r2SCAN+rVV10//rev-vdW-DF2 run on CC(O)CHC(C)O* on Mo(111) (remark: the same calculation in rev-vdW-DF2 missed its lab check) finished: reaction energy to form it from the gases CH4, H2O and H2 = 5.00 eV
DD-PBE0 run on F on O's site in amorphous InGaZnO4 (cooled at 3 K/ps), at an O site originally bonded to Ga at 1.84 Å, In at 2.06 Å, In at 2.12 Å, Fermi level at the conduction band minimum, against ½F2 and ½O2 (remark: a learned potential made the glass; not checked against measurements; one site in one model) finished: formation energy of the defect in the +1 charge state = -0.19 eV, formation energy of the defect in the -1 charge state = 0.64 eV
optB88-vdW//rev-vdW-DF2 run on CH2C(CH2)CHO* on Ru(0001) (remark: the same calculation in rev-vdW-DF2 missed its lab check) finished: reaction energy to form it from the gases CH4, H2O and H2 = 2.91 eV
rev-vdW-DF2 run on RhF(ads) on B-precovered Rh(111) with an B areal density of 23.8 × 10^14 cm⁻², slab area 1.01 × 10⁻¹⁴ cm² per cell (remark: this method missed its lab check on clean surfaces; the surface itself rearranges; a bond is so stretched that an adsorbate may be little more than its pieces; the layer rearranges into a lower form than its reference; the layer has a lower arrangement that the search missed) finished: formation energy relative to Rh(s), HF(g) and H2(g) = -0.92 eV, adsorption energy difference from the bare surface (positive if weaker) = -1.95 eV